When a Zn atom (bonded to 5 O at 1.99 to 2.22 Å) in a-InGaZnO (In:Ga:Zn = 2:1:3) (defect-free quenched configuration #3) is calculated with r2SCAN with semicore states (remark: such values missed their lab check; a learned potential made the glass), the ⁶⁷Zn C_Q is 10.0 MHz. When an additional cobalt atom in the amorphous Ga2O3 matrix (Fermi energy at midgap) is calculated with PBEsol on r2SCAN geometries (remark: not checked against measurements; a learned potential made the glass; this method may prefer other sites), the stable charge state q is 2 e. We ran LAK on r2SCAN geometries on a Ga atom (neighbours O at 1.81, 1.83, 1.84 and 1.89 Å; nearest metal Ga at 3.01 Å; 4.98 Å from the defect) at an O vacancy holding one H (charge 0; as H on metal; the missing O was bonded to 2 Ga and 1 Zn; nearest metals Ga at 1.7 Å, Ga at 1.9 Å, Zn at 2.0 Å, Zn at 3.1 Å and Ga at 3.3 Å) in amorphous Ga-Zn mixed oxide with a molar Ga-to-Zn ratio of 2:1 (remark: not checked against measurements; a learned potential made the glass; it may ionize in a larger cell; the isotropic part lacks core polarization; this form is never the stable one in HSE06) and found that its isotropic ⁶⁹Ga hyperfine interaction A_iso is 164 MHz, its ⁶⁹Ga principal HFCC (smallest in magnitude) is 160 MHz, its principal ⁶⁹Ga hyperfine coupling constant of intermediate magnitude is 160 MHz and its principal ⁶⁹Ga HFCC (largest in magnitude) is 173 MHz. We ran r2SCAN with half a core hole on an O atom (neighbours Ga at 1.85 Å (which has 4 O), Zn at 2.11 Å (5 O), In at 2.13 Å (6 O), In at 2.24 Å (6 O)) in a-InGaZnO (In:Ga:Zn = 2:3:1) (quenched sample no. 3, free of defects, convolved with a 1 eV broadening function, energies calibrated on the observed peak of ZnO) (remark: not checked against measurements; a learned potential made the glass) and found that its peak absorption cross section at the oxygen K edge (1st peak out of 3) is 1.02 Mb, its σ_abs at O K-edge peak 2 of 3 is 1.00 Mb and its O K-edge NEXAFS cross section at the 3rd of 3 maxima is 0.39 Mb.